Calculations on C at the N position paired with the O interstitial in beta-silicon nitride (charge +1, on the N site with 3 Si at 1.73 Å, atom: O with 1 C at 1.24 Å and 1 Si at 1.62 Å, part of the defect) with r2SCAN ΔSCF (remark: such values missed their lab check) yield a core-level O 1s binding-energy shift (relative to O on N's site at charge +1) of -0.45 eV, an initial-state part of the O 1s shift (relative to O on N's site at charge +1) of -0.35 eV and a final-state (screening) part of the O 1s shift (relative to O on N's site at charge +1) of -0.10 eV.